First-principles data

Task: estimate the the study of adsorption in BEEF-vdW (on RPBE's structures) result for the (0001) surface of scandium gallium antimonide (Sc10Ga3Sb3) (P-62m, #189).
Answer: BEEF-vdW ensemble uncertainty in the O adsorption energy 0.48 eV

Q: What does the study of adsorption in BEEF-vdW (on RPBE's structures) give for the (01-18) surface of zirconium niobium carbide (ZrNb3C4) (R-3m, #166)?
A: The BEEF-vdW ensemble uncertainty in the O adsorption energy is 0.12 eV.